Calculated properties

With r2SCAN+rVV10, we obtain for the reaction Ge-Se + NH3 → Ge-NH2 + H-Se of one molecule with one Ge-Se bond in amorphous GeSe (at one 2.51 Å bond picked for a low product, with the attacked Ge bonded to 3 Se, and the leaving Se to 2 Ge at an angle of 101° to the bond) (remark: this method missed its lab check on reaction energies; a learned potential made the glass; other bonds change too; the attacked bond doesn't fully break) a reaction free energy (25 °C, 1 bar of each gas) of 1.05 eV, a reaction free energy (400 °C, 1 bar of each gas) of 1.65 eV and a reaction free energy (900 °C, 1 bar of each gas) of 2.39 eV. Calculations on the reaction Se-Se + HCl → Se-Cl + H-Se of one molecule with one Se-Se bond in amorphous As2Se3 (at one 2.36 Å bond picked for a low transition state, with the attacked Se bonded to 1 Se and 1 As, and the leaving Se to 1 Se and 1 As at an angle of 99° to the bond) with r2SCAN+rVV10 (remark: this method missed its lab check on reaction energies; a learned potential made the glass) yield a reaction free energy (25 °C, 1 bar of each gas) of 0.96 eV, a reaction free energy (400 °C, 1 bar of each gas) of 1.48 eV and a reaction free energy (900 °C, 1 bar of each gas) of 2.13 eV. With r2SCAN+rVV10, we obtain for the reaction Si-Si + NH3 → Si-NH2 + H-Si of one molecule with one Si-Si bond in amorphous SiO_x (x = 1.75) in a supercell of composition Si40O70 (attack at Si bearing 2 O and 2 Si, leaving Si bearing 3 O and 1 Si at 103°, 112° and 117° to the reacting bond, one 2.37 Å bond chosen for low transition-state energy) (remark: this method missed its lab check on reaction energies; the glass is a bond-switching model; other bonds change too) a reaction free energy (25 °C, 1 bar of each gas) of 0.29 eV, a reaction free energy (400 °C, 1 bar of each gas) of 0.96 eV and a reaction free energy (900 °C, 1 bar of each gas) of 1.81 eV. Calculations on the reaction S-S + HBr → S-Br + H-S of one molecule with one S-S bond in GeS2 glass (at one 2.06 Å bond picked for a low product, with the attacked S bonded to 1 S and 1 Ge, and the leaving S to 1 S and 1 Ge at an angle of 114° to the bond) with r2SCAN+rVV10 (remark: this method missed its lab check on reaction energies; a learned potential made the glass) yield a reaction free energy (25 °C, 1 bar of each gas) of -0.13 eV, a reaction free energy (400 °C, 1 bar of each gas) of 0.40 eV and a reaction free energy (900 °C, 1 bar of each gas) of 1.08 eV. Calculations on the reaction Si-O + CH3OH → Si-OCH3 + H-O of one molecule with one Si-O bond in OSG (SiCOH) with one methyl group per three Si atoms (modeled as Si30C10O55H30) (local geometry of one site selected for a low transition state: Si–O 1.62 Å, Si–O–Si 122°, 4 O nearest neighbours at the attacked Si, 2 Si at the leaving O) with r2SCAN+rVV10 (remark: this method missed its lab check on reaction energies; the glass is a bond-switching model) yield a reaction free energy (25 °C, 1 bar of each gas) of 0.25 eV, a reaction free energy (400 °C, 1 bar of each gas) of 0.90 eV and a reaction free energy (900 °C, 1 bar of each gas) of 1.70 eV. With r2SCAN+rVV10, we obtain for the reaction Se-Se + H2S → Se-SH + H-Se of one molecule with one Se-Se bond in GeSe2 glass (at one 2.34 Å bond picked for a low transition state and for a low product, with the attacked Se bonded to 1 Se and 1 Ge, and the leaving Se to 1 Se and 1 Ge at an angle of 101° to the bond) (remark: this method missed its lab check on reaction energies; a learned potential made the glass; counted from a lower form of the glass) a reaction free energy (25 °C, 1 bar of each gas) of 0.38 eV, a reaction free energy (400 °C, 1 bar of each gas) of 0.90 eV and a reaction free energy (900 °C, 1 bar of each gas) of 1.54 eV. Calculations on the reaction Si-O + HF → Si-F + H-O of one molecule with one Si-O bond in La2Si2O7 glass (scission of a representative 1.66 Å bond, with 4 O around the attacked silicon and 2 Si subtending 118° at the leaving oxygen) with r2SCAN+rVV10 (remark: this method missed its lab check on reaction energies; a learned potential made the glass; other bonds change too; the search is unsure in glasses with a metal; the attacked bond doesn't fully break) yield a reaction free energy (25 °C, 1 bar of each gas) of 0.99 eV, a reaction free energy (400 °C, 1 bar of each gas) of 1.58 eV and a reaction free energy (900 °C, 1 bar of each gas) of 2.34 eV. With r2SCAN+rVV10, we obtain for the reaction Si-H + NH3 → Si-NH2 + H2 of one molecule with one Si-H bond in Si-rich hydrogenated amorphous silicon nitride (a-SiN:H, 13 at.% H, Si52N56H16 supercell) (one site selected for low TS energy, d(Si–H) = 1.48 Å, attacked Si with 1 H and 3 N neighbors, leaving H with 1 Si) (remark: this method missed its lab check on reaction energies; the glass is a bond-switching model) a free energy change of the reaction at 25 °C with the by-product evolved as gas and every gaseous species at 1 bar of -0.67 eV, a free energy change of the reaction at 400 °C with the by-product evolved as gas and every gaseous species at 1 bar of -0.55 eV and a free energy change of the reaction at 900 °C with the by-product evolved as gas and every gaseous species at 1 bar of -0.45 eV.